Simulation summary

Formula & Symmetry & Functional & Result \\
\hline
Pd4Se2Te5S & #1 & rVV10 & calculated density 7.263 g/cc; mean distance to the closest neighbouring atom 2.671 Å; a 6.538 Å; b 6.601 Å; c lattice constant 6.641 Å; average distance between each S atom and its closest neighbour 2.532 Å \\
Sn3AlV12 & #202 & r²SCAN & calculated density 7.001 g/cc; mean distance to the closest neighbouring atom 2.462 Å; a 9.808 Å; mean nearest-neighbour (NN) distance of tin for a coordination number of 12 2.782 Å; mean nearest-neighbour (NN) distance of aluminum for a coordination number of 12 2.626 Å \\
Zn3Hg2S3Te2 & #8 & HSE & calculated density 6.159 g/cc; mean distance to the closest neighbouring atom 2.457 Å; a 13.83 Å; b 4.162 Å; c lattice constant 10.25 Å; conventional-cell β 119.9 ° \\
AlGaIn3As3Sb2 & #8 & r²SCAN & calculated density 5.264 g/cc; mean distance to the closest neighbouring atom 2.591 Å; a 35.50 Å; b 4.318 Å; c lattice constant 7.504 Å; conventional-cell β 93.96 ° \\
ZnY2DyMg3Si2 & #38 & GGA-PBEsol & calculated density 4.682 g/cc; mean distance to the closest neighbouring atom 2.832 Å; a 4.322 Å; b 12.33 Å; c lattice constant 7.119 Å; mean nearest-neighbour (NN) distance of yttrium for a coordination number of 15 3.323 Å \\
InAuAg2 & #44 & r²SCAN & calculated density 11.91 g/cc; mean distance to the closest neighbouring atom 2.897 Å; mean nearest-neighbour (NN) distance of silver for a coordination number of 12 2.966 Å; mean nearest-neighbour (NN) distance of gold for a coordination number of 12 2.967 Å \\
Al2Au4CaSr & #12 & r²SCAN & calculated density 8.950 g/cc; mean distance to the closest neighbouring atom 2.778 Å; a 22.22 Å; b 4.461 Å; c lattice constant 7.738 Å; conventional-cell β 110.3 ° \\
Ga2Ti2Y2B & #12 & r²SCAN & calculated density 5.012 g/cc; mean distance to the closest neighbouring atom 2.407 Å; a 12.00 Å; b 3.858 Å; c lattice constant 7.522 Å; conventional-cell β 126.3 ° \\
Te3SeO8 & #5 & GGA-PBEsol & calculated density 5.736 g/cc; a 6.734 Å; b 6.895 Å; c lattice constant 7.355 Å; conventional-cell β 90.42 °; mean nearest-neighbour (NN) distance of tellurium for a coordination number of 4 2.020 Å \\
CsTaAsPO8 & Cm & HSE & calculated density 4.233 g/cc; mean distance to the closest neighbouring atom 1.755 Å; a 8.841 Å; b 5.349 Å; c lattice constant 9.100 Å; conventional-cell β 93.03 ° \\
AgNb & #221 & r²SCAN & calculated density 9.353 g/cc; mean distance to the closest neighbouring atom 2.850 Å; mean nearest-neighbour (NN) distance of niobium for a coordination number of 8 2.850 Å; mean nearest-neighbour (NN) distance of silver for a coordination number of 8 2.850 Å \\
Be2GeSiAs2P2 & #1 & r²SCAN & calculated density 3.775 g/cc; mean distance to the closest neighbouring atom 2.224 Å; a 5.260 Å; b 5.261 Å; c lattice constant 6.430 Å; mean nearest-neighbour (NN) distance of phosphorus for a coordination number of 4 2.237 Å \\
HgCd2Ag3P3S12 & #5 & r²SCAN & calculated density 3.966 g/cc; mean distance to the closest neighbouring atom 2.189 Å; a 18.92 Å; b 9.559 Å; c lattice constant 5.986 Å; conventional-cell β 108.4 ° \\
Sr4Ir3PtSi4 & I-42m & r²SCAN & calculated density 6.922 g/cc; mean distance to the closest neighbouring atom 2.661 Å; a 5.757 Å; c lattice constant 17.87 Å; mean nearest-neighbour (NN) distance of iridium for a coordination number of 4 2.396 Å; mean nearest-neighbour (NN) distance of platinum for a coordination number of 4 2.448 Å \\
Al12NiCu & #148 & r²SCAN & calculated density 3.537 g/cc; mean distance to the closest neighbouring atom 2.697 Å; a 7.309 Å; c lattice constant 13.58 Å; mean nearest-neighbour (NN) distance of nickel for a coordination number of 12 2.727 Å; mean nearest-neighbour (NN) distance of copper for a coordination number of 12 2.766 Å \\
InNiLu & #189 & r²SCAN & calculated density 10.12 g/cc; mean distance to the closest neighbouring atom 2.748 Å; a 7.349 Å; c lattice constant 3.667 Å; mean nearest-neighbour (NN) distance of lutetium for a coordination number of 11 3.044 Å \\